Calculated properties

compound & system & functional & shortest C-Rh contact [angstrom] & Bader charge on the carbon solute [e] & expansion normal to the boundary relative to the clean boundary [angstrom] \\
\hline
C at the Σ9 (114)[1-10] symmetric tilt boundary in face-centred cubic Rh & solute in interstitial positions, 3.26 per nm² of boundary area & r²SCAN & 2.02 & -0.56 & 0.16 \\